Sc4Zr2Pd5Pt (C2/m) | PET-OMat-S (machine-learned potential) | bulk modulus B$_{0}$: 116 GPa
MgSnZn2Te4 (C2/m) | PET-MAD-S 1.6 (machine-learned potential) | bulk modulus B$_{0}$: 50 GPa
tetragonal Nb$_{3}$MoRu$_{2}$ intermetallic (#123) | PET-OMat-S (machine-learned potential) | bulk modulus B$_{0}$: 219 GPa
orthorhombic V$_{6}$Mo$_{3}$MnCr$_{2}$ intermetallic (#65) | DFT (PBEsol) | bulk modulus B$_{0}$: 243 GPa